Simulation summary

Q: What does ωB97M(2) with measured sublimation enthalpies give for the reaction Mo(C6H6)2(g) + 3 (CH3)2NNH2(g) → Mo(s) + 3 CH3NCH2(g) + 9/2 C2H4(g) + 3 HCN(g) (remark: the same calculation in ωB97M-V missed its lab check)?
A: The ΔrH(298 K) is 3.81 eV.

Task: estimate the ωB97M(2) with measured sublimation enthalpies result for RuO4(g) + 4 HCHO(g) → Ru(s) + 4 CO2(g) + 4 H2(g) (remark: the same calculation in ωB97M-V missed its lab check).
Answer: ΔrH(298 K) -9.09 eV